Calculated properties

According to r2SCAN+rVV10//rev-vdW-DF2, Mo(acac)3 on the Zn-covered Mo(110) surface (Zn coverage 14.3 nm⁻²) (1.75 nm² cell, acac: acetylacetonate) (remark: the same calculation in rev-vdW-DF2 missed its lab check on clean surfaces; it binds differently on the clean surface) has a weakening of adsorption relative to the clean surface (positive if weaker) of 6.50 eV.
At the PBEsol on HSE06 geometries level, vanadium on the Al site in 2H-AlN (charge +1, spin 1/2, about Cs symmetry, nucleus: Al with 4 N at 1.87 to 1.93 Å, 3.07 Å from the atom with the most spin, mean of 2 alike) (remark: not a gapped ground state in this method; sensitive to the k-mesh) shows an aluminum-27 nuclear quadrupole coupling eQV_zz/h of 5.96 MHz and a Voronoi atomic spin population ρ of 0.004 electrons.